* InBi2S4Cl (space group C2/m): HSE06 (remark: doubtful: it relaxed to a cell whose proportions differ from the given one's by over 8%) mean atomic volume 25.4 Å3/atom
* SrCuSeF (space group P4/nmm), (100) surface, 4.0 Å film: r²SCAN electron affinity (EA) 2.68 eV
* ScIn2S4 (space group Imma), neutral Sc vacancy, 28-atom cell, from the pure elements: PBEsol E_f 3.55 eV
* ZrNiCuAl (space group F-43m), Au substituting for Cu, 1 in 8: rev-vdW-DF2 DOS near EF (about ±0.4 eV) 0.472 states/eV per atom
* Ca-Mg-In compound CaMgIn (space group P4/nmm), (001) surface plane, 16.4 Å film: PBEsol (remark: doubtful) γ_surf 0.53 J m⁻²
* Hf2InB2 (space group Cmmm), (110) surface, 12.1 Å film: r²SCAN γ_surf 2.24 J m⁻²
* V-Ir compound V5Ir (space group Cmmm), (100) surface plane, 6.4 Å film: r²SCAN+rVV10 WF 4.99 eV
* Co-Al compound Co5Al (space group P-62m), (10-10) surface plane, 3.7 Å film: PBEsol γ_surf 2.91 J m⁻²
* Hf3Zr3TiN8 (hafnium zirconium titanium nitride) (space group R-3m), neutral N monovacancy (V_N) (6-fold site), 60-atom cell, from the pure elements: r²SCAN (remark: doubtful) E_f 4.35 eV
* Ba2LaNbO6 (barium lanthanum niobium oxide) (space group C2/m), Nb-site Ga (Ga_Nb), 1 in 4: WC (remark: doubtful: it includes the strain energy of another functional's geometry) substitution energy E_sub 7.91 eV
* SrMg2As2 (strontium magnesium arsenide) (space group P-3m1), (10-11) surface plane, 16.9 Å film: r²SCAN electron affinity (EA) 2.13 eV
* ZnMnHg4Mg2Te8 (space group I-42m): PBEsol formation energy from the elements -0.31 eV/atom
* TlRuTeO6 (space group P312), (11-20) surface plane, 7.9 Å film: PBEsol mean NN distance 1.926 Å, distance between the top and bottom atomic planes of the slab 7.808 Å, shortest interatomic distance d_min 1.684 Å
* Nb3S4 (niobium sulfide) (space group P63/m), Nb-site La (La_Nb), 8.33% La: r²SCAN lattice constant a 9.714 Å, c-axis length 3.451 Å, change in average atomic volume 6.584 %
* Nb3Ti3Ge2Si (space group P-62m), (10-10) surface plane, 11.8 Å film: HSE06 calculated band gap Eg 0.00 eV
* BiCrF6 (bismuth chromium fluoride) (space group R-3), neutral interstitial Li atom (Li_i), 32-atom cell, from the pure elements: r²SCAN+rVV10 E_f -1.50 eV
* stannite SnHgCu2S4, Hg-site Mo (Mo_Hg), 1 in 4: r²SCAN lattice constant a 5.614 Å, c-axis length 10.78 Å, ⟨dNN⟩ (dopant site, 4-fold coordination) 2.291 Å, change in average atomic volume -0.496 %
* Rh-Co-Ni-Ag compound RhCo2NiAg2 (space group P1): PBEsol+DMFT largest lasting magnetic moment of any d shell in the paramagnetic regime 1.369 μB, largest instantaneous d-shell moment m_inst 1.795 μB, quasiparticle mass enhancement 3.304
* BaCuAs (space group I41md), (110) surface, 9.4 Å film: PBEsol ionization potential (IP) 3.30 eV
* Sc3PdAg3O8 (space group C2/m), neutral Sc vacancy (site 1 of 2), 30-atom cell, from the pure elements: OFR2 (remark: doubtful: it includes the strain energy of another functional's geometry) E_f 11.74 eV
* Mg-Pd-In compound Mg3Pd4In2 (space group P-3m1), In-site Sn (Sn_In), 1 in 8: PET-OMat-S (machine-learned potential) substitution energy E_sub -0.04 eV
* AgAlO2 (silver aluminium oxide) (space group I-42d): BLYP (remark: doubtful: it includes the strain energy of another functional's geometry) formation energy from the elements -2.11 eV/atom
* Sr3InAlSi2 (space group Imm2), (010) surface, 4.8 Å film: HSE06 WF 2.41 eV
* Ni-Ag-Al compound NiAg2Al5 (space group R3m): PBEsol (remark: without LO-TO splitting) top zone-centre optical mode 353 cm-1
* K2LiInAs2 (potassium lithium indium arsenide) (space group Cmce), (010) surface plane, 7.8 Å film: r²SCAN γ_surf 0.16 J m⁻²
* Mn2Cr3AlSe8 (manganese chromium aluminum selenide) (space group R-3m), Se-site I (I_Se) (next to 3 Cr and 1 Mn), 1 in 16: r²SCAN net spin magnetization integrated over the cell 38.93 μB, maximum site-projected spin moment 4.414 μB
* In5P2Sb3 (space group Imm2): r²SCAN lattice constant a 4.449 Å, cell parameter along the b axis 22.23 Å, c-axis length 6.287 Å, density 5.348 g cm⁻³, mean NN distance 2.648 Å, avg. distance from In to its 4 NNs 2.729 Å
* Y4O (yttrium oxide) (space group Pm-3m), Y-site Lu (Lu_Y) (12-fold site), 1 in 32: PBEsol substitution energy E_sub -0.04 eV
* Mg3HgZn4Te8 (magnesium mercury zinc telluride) (space group P3m1), Zn-site In (In_Zn) (site 1 of 4), 1 in 12: r²SCAN (remark: doubtful) calculated maximum gap around the Fermi energy 0.640 eV
* Mg-Sn compound Mg7Sn (space group I4/mmm), (100) surface plane, 4.5 Å film: BEEF-vdW (remark: doubtful) DOS near EF (about ±0.2 eV) 0.673 states/eV per atom
* Ta-Zn compound TaZn3 (space group P4/mmm): HSE06 DOS near EF (about ±0.4 eV) 0.207 states/eV per atom
* Cu2SnBr6 (copper tin bromide) (space group R-3), two-dimensional crystal, 2 layers: PET-OMAD-S+D3(BJ) (machine-learned potential) cleaving energy 0.41 J m⁻²